First-principles data

aqueous [Hf(C2H4NO2)(OH)(H2O)4]²⁺, pentagonal bipyramidal, singlet, ligand bound by 1 O on N and 1 carbonyl O, protonated at amide N; ligand, in any protonation state: acetohydroxamate; ωB97M-V/SMD//B3LYP-D4 with no outer waters; orbital energy of the HOMO -9.601 eV; E(LUMO) (may correspond to a diffuse state) 0.400 eV; solvation free energy (continuum model) -897.6 kJ/mol; dipole moment (origin at the center of mass) 12.48 D